formula & space group & case & method & result \\
\hline
Pd4AuCd3 & Pmmm & (111) face & r2SCAN & surface energy 1.27 J/m2 \\
Ag8In8Te7Se8S & C2 & - & HSEsol & energy of formation -0.45 eV/atom \\
Ga16WTe8Se31 & Cm & - & HSEsol & net moment 0.00 μB/atom \\
ErCuW2O8 & P-1 & - & HSE06 & energy of formation -2.30 eV/atom \\